Computed values

r2SCAN meta-GGA predicts that Cu2HgSiS4 (space group I-42m) has a lattice vibrational free energy at 50 K of 40 meV per atom, a lattice vibrational free energy at 100 K of 35 meV per atom, a lattice vibrational free energy at 200 K of 17 meV per atom, a lattice vibrational free energy at 298 K of -12 meV per atom, a lattice vibrational free energy at 600 K of -139 meV per atom and a lattice vibrational free energy at 1000 K of -367 meV per atom.